First-principles data

BaCa2ZnO4 (Cmmm)
functional: MACE-MPA-0 (machine-learned potential)
remark: doubtful: the cell and its end members may not have kept one structure
energy of mixing from Ca3ZnO4 and Ba3ZnO4 in the Cmmm structure: 69.29 meV/atom